Relaxed structures from a DFT study of Sc on Hf's site in HfSiO4 (I41/amd)

They can include metastable forms and reference structures, such as a clean host or a free molecule. Learned potentials proposed many of the starting structures, and made any amorphous part.

A periodic cell (Hf29O120ScSi30, charge -1), relaxed in HSE06:
180
Lattice="9.8859 3.2953 8.9375 3.2953 -9.8859 -8.9375 -3.2953 9.8859 -8.9375" pbc="T T T"
O 0 1.237 -15.923
Si -0.001 0 -14.898
O 1.216 -3.306 -14.474
O 1.21 0 -13.806
Hf 3.289 0 -13.408
Si 0.001 3.298 -13.408
O 3.295 -2.083 -12.991
O 3.301 2.082 -12.989
O 0.001 2.086 -12.329
O 0 4.508 -12.327
Si 3.294 -3.296 -11.915
Hf -0.001 0 -11.922
Si 3.307 3.295 -11.913
O 2.082 -0.002 -11.498
O 4.507 -0.006 -11.503
O -2.085 6.591 -11.507
O 2.08 -3.292 -10.842
O 4.508 -3.291 -10.842
O 2.087 3.295 -10.843
O 4.515 3.295 -10.834
Si 3.295 -6.597 -10.421
Si 3.296 -0.004 -10.425
Hf 0.003 3.295 -10.429
Hf 6.626 3.296 -10.412
O 6.591 -1.216 -10.012
O 0.001 1.213 -10.012
O 6.582 1.205 -10.017
O 0 5.374 -10.011
O 3.295 -5.364 -9.366
O 3.294 1.209 -9.35
O 3.294 5.379 -9.351
O 3.295 -7.785 -9.337
O 3.295 -1.216 -9.349
Hf 3.293 -3.305 -8.934
Si -0.001 0 -8.937
Si 6.588 -0.002 -8.937
Hf 3.304 3.294 -8.94
Si 0.001 6.589 -8.937
O 1.209 -3.295 -8.524
O 5.378 -3.295 -8.523
O 1.215 3.295 -8.526
O 5.363 3.295 -8.508
O 7.785 3.295 -8.537
O 5.385 -6.583 -7.857
O 1.212 -0.002 -7.862
O 5.374 -0.001 -7.863
O 7.795 -0.008 -7.857
O -1.206 6.582 -7.857
O 1.215 6.591 -7.862
Hf 3.295 -6.627 -7.462
Si 6.597 3.296 -7.453
Si 6.59 -3.295 -7.447
Hf 3.295 -0.004 -7.445
Si 0.003 3.296 -7.449
Hf 3.295 6.59 -7.447
O 3.294 -4.515 -7.04
O 3.295 -2.088 -7.031
O 3.291 2.08 -7.032
O 9.885 2.058 -6.986
O 3.29 4.509 -7.033
O 6.595 -4.507 -6.371
O 6.585 -2.084 -6.371
O 0.001 2.082 -6.376
O 6.59 2.084 -6.368
O 0.005 4.507 -6.372
O 6.591 4.507 -6.368
O -0.002 8.674 -6.368
Hf 6.587 -6.594 -5.958
Si 3.295 -3.308 -5.962
Hf -0.001 0 -5.952
Hf 6.593 0.003 -5.958
Si 3.295 3.295 -5.959
Hf -0.006 6.592 -5.957
Hf 6.595 6.589 -5.957
O 4.514 -6.58 -5.536
O 2.085 -0.002 -5.545
O 4.508 -0.001 -5.548
O 8.665 -0.011 -5.536
O 2.082 6.592 -5.544
O 4.507 6.589 -5.544
O 8.668 6.601 -5.536
O 2.082 -3.302 -4.885
O 4.508 -3.305 -4.885
O 8.672 -3.286 -4.885
O 2.082 3.295 -4.883
O 4.508 3.298 -4.884
O 8.674 3.295 -4.869
O 2.082 9.883 -4.884
Hf 6.59 -3.295 -4.468
Si 3.298 -0.002 -4.466
Si 9.884 -0.003 -4.47
Hf 0 3.29 -4.466
Hf 6.595 3.295 -4.471
Si 3.295 6.59 -4.468
O 6.6 -5.378 -4.052
O 6.58 -1.213 -4.052
O -0.001 1.211 -4.068
O 6.583 1.213 -4.051
O 0.002 5.378 -4.053
O 6.59 5.378 -4.053
O 6.587 7.803 -4.053
O 9.875 -5.371 -3.401
O 3.305 -1.22 -3.401
O 9.884 -1.213 -3.389
O 3.305 1.217 -3.4
O 9.883 1.209 -3.391
O 3.293 5.378 -3.393
O 3.296 7.803 -3.393
Hf 3.292 -3.293 -2.979
Hf 9.888 -3.298 -2.979
Si -0.001 0 -2.976
Si 6.578 0 -2.975
Hf 3.293 3.29 -2.979
Si 6.59 6.591 -2.978
Hf 3.296 9.891 -2.979
O 5.378 -3.3 -2.566
O 7.802 -3.291 -2.566
O 11.97 -3.296 -2.569
O 1.211 3.294 -2.569
O 5.378 3.301 -2.565
O 7.803 3.297 -2.56
O 5.378 9.887 -2.569
O 1.237 0 -1.951
O 5.37 0 -1.897
O 7.798 0 -1.905
O 5.376 6.586 -1.904
O 7.805 6.587 -1.904
Si 6.59 -3.295 -1.49
Hf 3.258 -0.001 -1.474
Hf 9.882 0 -1.492
Si 6.589 3.299 -1.488
Hf 3.295 6.591 -1.49
Si 6.59 9.892 -1.484
O 9.878 -4.5 -1.08
O 3.302 -2.091 -1.079
O 9.885 -2.079 -1.074
O 3.303 2.09 -1.08
O 9.884 2.082 -1.075
O 3.294 4.511 -1.074
O 6.59 -2.084 -0.414
O 6.59 2.086 -0.413
O 6.59 4.511 -0.411
O 6.59 8.659 -0.429
O 6.59 11.081 -0.399
Si 9.884 -3.294 0.001
Sc -0.001 0 0
Hf 6.581 0.001 -0.003
Si 3.296 3.297 0
Hf 6.592 6.6 0.003
O 2.1 0 0.4
O 4.522 0 0.43
O 8.67 0 0.412
O 4.506 6.59 0.415
O 8.676 6.59 0.413
O 8.669 -3.296 1.075
O 11.091 -3.287 1.081
O 4.511 3.296 1.074
O 8.672 3.297 1.075
Si 3.288 -0.001 1.485
Si 9.882 -0.001 1.488
Hf 6.59 3.299 1.492
Hf 6.589 9.922 1.475
O 6.595 -1.214 1.905
O 6.594 1.215 1.905
O 6.59 5.383 1.906
O 6.59 7.811 1.898
O 9.88 -1.212 2.566
O 3.294 1.211 2.57
O 9.884 1.213 2.561
Si 6.59 0 2.979
Si 6.59 6.603 2.976
O 5.377 3.296 3.39
O 7.799 3.297 3.392
O 7.802 0 4.054
O 7.803 6.597 4.052
Hf 9.885 0.005 4.472
Si 6.587 3.297 4.471
O 9.885 2.084 4.869
O 6.58 2.078 5.537
O 8.648 3.295 6.987

A periodic cell (Hf29O120ScSi30, charge -1), relaxed in DD-r2SCAN (26.9% exact exchange):
180
Lattice="9.8282 3.2761 8.9057 3.2761 -9.8282 -8.9057 -3.2761 9.8282 -8.9057" pbc="T T T"
O 0 1.232 -15.862
Si -0.001 0 -14.844
O 1.211 -3.287 -14.418
O 1.205 0 -13.761
Hf 3.271 -0.001 -13.361
Si 0.001 3.279 -13.36
O 3.275 -2.07 -12.941
O 3.282 2.068 -12.939
O 0.002 2.072 -12.289
O 0 4.483 -12.286
Si 3.275 -3.277 -11.873
Hf -0.001 0 -11.88
Si 3.288 3.276 -11.87
O 2.068 -0.002 -11.453
O 4.482 -0.006 -11.457
O -2.071 6.553 -11.462
O 2.066 -3.272 -10.807
O 4.484 -3.271 -10.807
O 2.074 3.276 -10.808
O 4.49 3.275 -10.799
Si 3.276 -6.56 -10.384
Si 3.277 -0.004 -10.388
Hf 0.003 3.276 -10.392
Hf 6.587 3.276 -10.374
O 6.552 -1.211 -9.972
O 0.001 1.208 -9.972
O 6.543 1.2 -9.978
O 0 5.341 -9.971
O 3.276 -7.742 -9.307
O 3.276 -5.331 -9.337
O 3.276 -1.21 -9.319
O 3.275 1.204 -9.321
O 3.275 5.345 -9.322
Hf 3.274 -3.285 -8.902
Si -0.001 0 -8.905
Si 6.55 -0.002 -8.906
Hf 3.284 3.274 -8.908
Si 0.001 6.55 -8.905
O 1.204 -3.276 -8.49
O 5.345 -3.276 -8.488
O 1.21 3.276 -8.491
O 5.331 3.276 -8.473
O 7.741 3.276 -8.503
O 5.352 -6.544 -7.833
O 1.207 -0.002 -7.838
O 5.341 -0.001 -7.839
O 7.751 -0.008 -7.833
O -1.2 6.543 -7.833
O 1.21 6.553 -7.838
Hf 3.276 -6.587 -7.436
Si 6.552 -3.276 -7.42
Hf 3.275 -0.004 -7.418
Si 0.003 3.277 -7.423
Si 6.559 3.276 -7.426
Hf 3.276 6.552 -7.42
O 3.275 -4.491 -7.011
O 3.276 -2.074 -7.002
O 9.827 2.044 -6.957
O 3.272 2.067 -7.003
O 3.271 4.484 -7.003
O 6.557 -4.483 -6.352
O 6.546 -2.07 -6.352
O 0.001 2.068 -6.358
O 0.006 4.482 -6.353
O 6.552 2.07 -6.349
O 6.553 4.482 -6.349
O -0.002 8.622 -6.349
Hf 6.549 -6.555 -5.936
Si 3.276 -3.289 -5.94
Hf -0.001 0 -5.931
Hf 6.554 0.003 -5.936
Si 3.276 3.275 -5.937
Hf -0.006 6.553 -5.936
Hf 6.557 6.551 -5.936
O 4.49 -6.541 -5.512
O 2.072 -0.002 -5.521
O 4.483 -0.001 -5.524
O 8.613 -0.011 -5.512
O 2.068 6.554 -5.52
O 4.483 6.55 -5.52
O 8.616 6.563 -5.513
O 2.068 -3.283 -4.872
O 4.483 -3.286 -4.871
O 8.62 -3.266 -4.871
O 2.069 3.276 -4.87
O 4.483 3.279 -4.87
O 8.622 3.276 -4.855
O 2.068 9.825 -4.87
Hf 6.552 -3.276 -4.452
Si 3.279 -0.002 -4.45
Si 9.826 -0.003 -4.454
Hf 6.557 3.276 -4.455
Si 3.276 6.552 -4.452
Hf 0 3.271 -4.45
O 6.562 -5.345 -4.033
O 6.541 -1.208 -4.033
O -0.001 1.206 -4.05
O 6.545 1.207 -4.033
O 0.003 5.344 -4.034
O 6.552 5.345 -4.035
O 6.548 7.76 -4.034
O 9.817 -5.338 -3.393
O 3.287 -1.215 -3.393
O 9.827 -1.208 -3.381
O 3.286 1.211 -3.392
O 9.825 1.204 -3.384
O 3.274 5.345 -3.385
O 3.277 7.759 -3.385
Hf 3.273 -3.274 -2.968
Hf 9.83 -3.279 -2.968
Si -0.001 0 -2.966
Si 6.539 0 -2.964
Hf 3.274 3.271 -2.968
Si 6.552 6.553 -2.967
Hf 3.277 9.833 -2.968
O 5.345 -3.281 -2.553
O 7.758 -3.271 -2.553
O 11.898 -3.277 -2.556
O 1.206 3.274 -2.556
O 5.345 3.282 -2.552
O 5.345 9.83 -2.556
O 7.759 3.278 -2.547
O 1.231 -0.001 -1.948
O 5.337 0 -1.894
O 7.754 0 -1.903
O 5.343 6.547 -1.901
O 7.761 6.548 -1.902
Si 6.552 -3.276 -1.485
Hf 3.24 -0.001 -1.469
Hf 9.824 0 -1.486
Si 6.551 3.28 -1.482
Hf 3.276 6.552 -1.485
Si 6.551 9.836 -1.479
O 9.82 -4.476 -1.072
O 3.284 -2.077 -1.072
O 9.827 -2.065 -1.066
O 3.284 2.076 -1.072
O 9.826 2.068 -1.067
O 3.275 4.487 -1.067
O 6.552 -2.07 -0.416
O 6.552 2.072 -0.415
O 6.551 4.486 -0.413
O 6.551 8.607 -0.432
O 6.552 11.018 -0.401
Si 9.826 -3.275 0.001
Sc -0.001 0 0
Hf 6.543 0.001 -0.002
Si 3.277 3.278 0
Hf 6.553 6.561 0.003
O 2.086 0 0.402
O 4.497 0 0.433
O 8.618 0 0.414
O 4.482 6.552 0.417
O 8.624 6.552 0.416
O 8.617 -3.277 1.067
O 11.028 -3.268 1.073
O 4.486 3.277 1.067
O 8.62 3.278 1.068
Si 3.268 -0.001 1.48
Si 9.824 -0.001 1.483
Hf 6.552 3.28 1.487
Hf 6.551 9.863 1.47
O 6.556 -1.208 1.902
O 6.556 1.209 1.903
O 6.552 5.35 1.904
O 6.552 7.767 1.895
O 9.826 1.208 2.548
O 9.822 -1.206 2.553
O 3.275 1.205 2.557
Si 6.551 0 2.968
Si 6.552 6.564 2.965
O 5.344 3.277 3.382
O 7.756 3.278 3.384
O 7.758 0 4.036
O 7.759 6.559 4.034
Hf 9.827 0.005 4.456
Si 6.549 3.278 4.455
O 9.828 2.07 4.856
O 6.541 2.065 5.513
O 8.596 3.276 6.958

A periodic cell (Hf29O120ScSi30, charge -1), relaxed in r2SCAN:
180
Lattice="9.8719 3.2906 8.956 3.2906 -9.8719 -8.956 -3.2906 9.8719 -8.956" pbc="T T T"
O 0 1.239 -15.955
Si -0.001 0 -14.929
O 1.218 -3.301 -14.502
O 1.213 0 -13.837
Hf 3.285 0 -13.436
Si 0.001 3.293 -13.436
O 3.29 -2.076 -13.016
O 3.297 2.076 -13.014
O 0.002 2.079 -12.357
O 0 4.505 -12.354
Si 3.29 -3.291 -11.94
Hf -0.001 0 -11.947
Si 3.303 3.291 -11.937
O 2.075 -0.002 -11.52
O 4.504 -0.006 -11.524
O -2.078 6.582 -11.528
O 2.073 -3.286 -10.867
O 4.506 -3.286 -10.866
O 2.08 3.291 -10.868
O 4.512 3.29 -10.858
Hf 0.003 3.29 -10.451
Si 3.29 -6.588 -10.443
Si 3.291 -0.004 -10.447
Hf 6.616 3.291 -10.433
O 6.582 -1.218 -10.03
O 0.001 1.215 -10.031
O 6.572 1.207 -10.036
O 0 5.363 -10.03
O 3.29 -7.777 -9.358
O 3.29 -5.352 -9.389
O 3.29 -1.217 -9.37
O 3.29 1.212 -9.372
O 3.29 5.367 -9.373
Hf 3.289 -3.299 -8.953
Si -0.001 0 -8.956
Si 6.579 -0.002 -8.956
Hf 3.299 3.289 -8.959
Si 0.001 6.579 -8.955
O 7.777 3.29 -8.554
O 1.211 -3.29 -8.54
O 5.367 -3.29 -8.538
O 1.217 3.291 -8.541
O 5.351 3.291 -8.523
O 5.374 -6.573 -7.875
O 1.215 -0.002 -7.88
O 5.362 -0.001 -7.882
O 7.788 -0.008 -7.875
O -1.208 6.573 -7.875
O 1.218 6.582 -7.881
Hf 3.291 -6.617 -7.478
Si 6.581 -3.291 -7.462
Hf 3.29 -0.004 -7.46
Si 0.003 3.291 -7.464
Si 6.587 3.291 -7.468
Hf 3.29 6.581 -7.462
O 3.29 -4.513 -7.053
O 3.29 -2.081 -7.043
O 3.286 2.074 -7.044
O 9.871 2.051 -6.999
O 3.285 4.506 -7.045
O 6.586 -4.505 -6.386
O 6.575 -2.077 -6.386
O 0.001 2.075 -6.391
O 6.581 2.077 -6.383
O 0.006 4.504 -6.387
O 6.582 4.504 -6.383
O -0.002 8.658 -6.383
Hf 6.578 -6.584 -5.97
Si 3.29 -3.303 -5.974
Hf -0.001 0 -5.964
Hf 6.583 0.003 -5.97
Si 3.29 3.29 -5.971
Hf -0.006 6.582 -5.97
Hf 6.586 6.58 -5.97
O 2.078 -0.002 -5.554
O 4.505 -0.001 -5.557
O 2.075 6.583 -5.553
O 4.505 6.579 -5.553
O 4.512 -6.57 -5.545
O 8.649 -0.011 -5.545
O 8.653 6.592 -5.546
O 2.075 -3.298 -4.898
O 4.505 -3.301 -4.897
O 8.656 -3.281 -4.897
O 2.076 3.29 -4.895
O 4.505 3.294 -4.896
O 8.658 3.29 -4.881
O 2.075 9.869 -4.896
Hf 6.581 -3.291 -4.478
Si 3.293 -0.002 -4.476
Si 9.87 -0.003 -4.48
Hf 0 3.286 -4.475
Hf 6.586 3.291 -4.48
Si 3.29 6.581 -4.478
O 6.591 -5.366 -4.058
O 6.57 -1.215 -4.058
O -0.001 1.213 -4.074
O 6.574 1.215 -4.058
O 0.003 5.366 -4.059
O 6.581 5.367 -4.06
O 6.577 7.796 -4.059
O 9.86 -5.359 -3.41
O 3.301 -1.222 -3.41
O 9.871 -1.215 -3.398
O 3.301 1.219 -3.409
O 9.869 1.211 -3.401
O 3.288 5.366 -3.402
O 3.292 7.796 -3.402
Hf 3.287 -3.288 -2.985
Hf 9.874 -3.293 -2.985
Si -0.001 0 -2.982
Si 6.568 0 -2.981
Hf 3.289 3.285 -2.985
Si 6.581 6.581 -2.984
Hf 3.291 9.877 -2.985
O 5.367 -3.296 -2.569
O 7.795 -3.286 -2.569
O 11.949 -3.291 -2.572
O 1.213 3.289 -2.572
O 5.367 3.297 -2.568
O 7.796 3.292 -2.564
O 5.367 9.873 -2.572
O 1.239 0 -1.956
O 5.358 0 -1.902
O 7.79 0 -1.912
O 5.365 6.576 -1.91
O 7.798 6.577 -1.911
Si 6.581 -3.291 -1.493
Hf 3.255 -0.001 -1.477
Hf 9.868 0 -1.495
Si 6.58 3.294 -1.491
Hf 3.29 6.581 -1.493
Si 6.58 9.878 -1.487
O 9.863 -4.498 -1.08
O 3.298 -2.084 -1.08
O 9.871 -2.073 -1.074
O 3.299 2.083 -1.08
O 9.869 2.075 -1.075
O 3.289 4.509 -1.074
O 6.581 -2.077 -0.417
O 6.581 2.079 -0.416
O 6.581 4.508 -0.414
O 6.581 8.642 -0.433
O 6.581 11.068 -0.402
Si 9.87 -3.289 0.001
Sc -0.001 0 0
Hf 6.572 0.001 -0.003
Si 3.292 3.292 0
Hf 6.582 6.59 0.003
O 2.094 0 0.402
O 4.52 0 0.434
O 8.654 0 0.415
O 4.504 6.581 0.418
O 8.66 6.581 0.417
O 8.653 -3.292 1.075
O 11.079 -3.282 1.081
O 4.508 3.291 1.074
O 8.656 3.292 1.076
Si 3.284 -0.001 1.488
Si 9.868 -0.001 1.492
Hf 6.581 3.294 1.496
Hf 6.58 9.907 1.478
O 6.586 -1.216 1.911
O 6.585 1.217 1.912
O 6.581 5.371 1.913
O 6.581 7.803 1.903
O 9.865 -1.214 2.569
O 3.289 1.213 2.573
O 9.87 1.215 2.565
Si 6.58 0 2.985
Si 6.581 6.594 2.982
O 5.366 3.291 3.399
O 7.792 3.293 3.402
O 7.795 0 4.061
O 7.796 6.588 4.058
Hf 9.871 0.005 4.481
Si 6.578 3.292 4.48
O 9.871 2.077 4.882
O 6.57 2.072 5.547
O 8.632 3.291 7
